Formula, Symmetry, Theory, Formation energy [eV per atom]
In4Ga3O9(AsO4), R-3, r2SCAN+rVV10, -1.82
Sc2ZrRe5, R-3m, DFT (r2SCAN), -0.33
Cs5Cd4As2Te2I3, P4/mmm, r2SCAN+rVV10, -1.08
HfZrO₄, "P-4m2, tetragonal", DFT (r2SCAN), -3.73
Mg3Si4O10(O2), P-1, r2SCAN+rVV10, -2.84
SrLuMgGa2S6F, P312, r2SCAN+rVV10, -1.77
CsZr₆Se₈, "Pmm2, orthorhombic", DFT (r2SCAN), -1.51
B11C12N9, P-6m2, DFT (r2SCAN), -0.74
Zr7C6O2, P-3m1, DFT (r2SCAN), -1.47
Tl₂GeF₆, "R-3m, rhombohedral", DFT (r2SCAN), -2.46
AlCrO₃, "R3c, rhombohedral", hybrid DFT (HSE06), -2.74
Ni₃₇Ir₂O₄₀, "P-1, triclinic", r2SCAN+U, -1.16